DFT results

r2SCAN+rVV10 shifted to the HSE06 gap run on HgReO₄ (mercurous perrhenate) (P2₁/c, monoclinic) finished: long-wavelength index of refraction = 2.16, high-frequency dielectric constant = 4.66, optical constant n at 589 nm = 2.25, static electronic birefringence = 0.112, birefringence value (Δn) at λ = 589 nm = 0.144, Abbe's number = 16
r2SCAN+U shifted to the HSE06 gap run on Nb1 O8 Ti3 (C2/m, monoclinic) finished: long-wavelength index of refraction = 2.59, high-frequency dielectric constant = 6.71, optical constant n at 589 nm = 2.69, static electronic birefringence = 0.447, birefringence value (Δn) at λ = 589 nm = 0.490, direct absorption edge (α = 1 μm⁻¹) = 1.26 eV
r2SCAN shifted to the HSE06 gap run on Eu1 Na5 P4 Ta1 (Cc, monoclinic) finished: long-wavelength index of refraction = 2.49, high-frequency dielectric constant = 6.19, optical constant n at 589 nm = 2.59, static electronic birefringence = 0.229, birefringence value (Δn) at λ = 589 nm = 0.396, direct absorption edge (α = 1 μm⁻¹) = 1.55 eV
r2SCAN+U shifted to the HSE06 gap run on CoCO₃ (cobalt(II) carbonate) (R3̄c, rhombohedral) finished: long-wavelength index of refraction = 1.80, high-frequency dielectric constant = 3.25, optical constant n at 589 nm = 1.83, static electronic birefringence = 0.216, birefringence value (Δn) at λ = 589 nm = 0.229, Abbe's number = 47 [measured: refractive index 1.6 (at 589 nm, along c, 298 K), size of the birefringence 0.254 (sphaerocobaltite)]